DD-r2SCANH with spin-orbit coupling run on K2Cu2HfTe4 (P42/mcm) finished: calculated energy gap = 2.4 eV
r2SCAN+rVV10 run on Na3As (sodium arsenide) (P63cm) finished: magnetic moment per atom = 0.0 μB per atom
derived from HSE06, and from the study of self-trapping (r2SCAN, with the carrier's self-interaction removed), with any spin-orbit correction run on Na4Al3Ge3O12(NO2) (Cc) finished: calculated band gap (including any spin-orbit correction) minus the self-trapped hole level depth = 1.72 eV
r2SCAN meta-GGA run on MgRh2Ga (P63/mmc), neutral Ga-site vacancy finished: vacancy-induced change in total magnetic moment = 0.00 μB